{"compound": "CoNi2", "space_group": "P-3m1", "system": "(0001) surface, 18.0 Å film", "method": "r²SCAN-L", "remark": "doubtful: it includes the strain energy of another functional's geometry", "surface energy per unit area [J/m²]": 1.83}
{"compound": "trigonal Ba6Pt2Au", "space_group": "No. 162", "system": "(10-10) surface plane, slab thickness = 6.8 Å", "method": "HSE06", "WF [eV]": 2.21}